HLE17 predicts that the (001) surface of Ca3InGa in Cmcm (slab thickness = 5.3 Å) has a D(E) averaged from about 0.2 eV below to about 0.2 eV above EF of 0.567 states/eV per atom.
DFT-HSE06 predicts that a neutral Mo-on-Cr antisite defect in NbMoCr4 in F-43m (24-atom simulation cell, with respect to the elemental phases) (remark: doubtful: it includes the strain energy of another functional's geometry) has an energy of formation of -0.76 eV.
r²SCAN+D3(BJ) gives a 2D sheet of VCl3 in C2/m (1 ML) (remark: doubtful) a total magnetic moment per atom of 0.50 μ_B/atom.
PET-OMat-S (machine-learned potential) predicts that K substituting for Ba in Ba2TiRuO6 in Cmmm (1 in 6) has a substitutional energy of 2.86 eV.
r²SCAN+rVV10 predicts that the (110) surface of Ti3Co2 in P4/mmm (8.3 Å film) (remark: doubtful) has a work function of 4.18 eV.
MS1 predicts that As on the S site in Pt2SSeTe2 in P-3m1 (1 out of 6) has a D(E) averaged from about 0.4 eV below to about 0.4 eV above EF of 0.346 states/eV per atom.
r²SCAN+SOC predicts that Ga substituting for In (3-fold site) in Ba3In5 in P63/mmc (1 in 20) has a D(E) averaged from about 0.4 eV below to about 0.4 eV above EF of 0.480 states/eV per atom.
DFT (LDA) predicts that P substituting for O (site 1 of 2) in Ti2O3 in Immm (1 in 27) has a D(E) averaged from about 0.4 eV below to about 0.4 eV above EF of 0.548 states/eV per atom.